Calculated properties

PBEsol gives Al2Sn (I4/mmm, #139) (on the lattice of GaAl2) a density of states N(E) averaged over approximately EF ± 0.2 eV of 0.408 states/eV per atom. MACE-MPA-0 (machine-learned potential) predicts that HfSnSi2O8 (Pmmm, #47) (remark: without LO-TO splitting) has a highest-frequency Γ mode without LO–TO splitting of 899 cm⁻¹. r²SCAN gives IrMn3C (P-4m2, #115) (remark: doubtful: it includes the strain energy of another functional's geometry) a formation energy of -0.2 eV/atom. PBEsol gives Al3P2As (P3m1, #156) an effective mass of electrons of 0.32 m₀. PBEsol predicts that Ga2PAs (P-4m2, #115) (remark: doubtful) has a static k value of 14. PBE0@PBE gives CdZnMo2O8 (P2) (+1.6% biaxial strain in the (100) plane) a calculated Eg of 4.7 eV. r²SCAN predicts that HgCsAs3O6 (R3, #146) has an average volume per atom of 20 Å³ per atom. HSE06@PBE predicts that a freestanding sheet of PtZrS4 has a CBM depth below vacuum of 4.9 eV. PBE predicts that Sn2GeSi3N8 (C2, #5) (+1.6% biaxial strain in the (001) plane, other dimensions held) has a mean nearest-neighbour (NN) spacing of 1.819 angstrom, a minimum first-shell distance around N of 1.753 angstrom and a distance from nitrogen to the furthest atom in its first coordination sphere of 2.070 angstrom. PBEsol gives CaBa3 (Fm-3m, #225) a calculated Eg of 0.0 eV. r²SCAN predicts that MnS (Cmc21, #36) (remark: doubtful) has a directionally averaged hole effective mass (harmonic mean) of 1.014 m₀. PBE+D3(BJ) predicts that WMoS2Se2 (P-6m2, #187) has a formation energy of -0.8 eV/atom.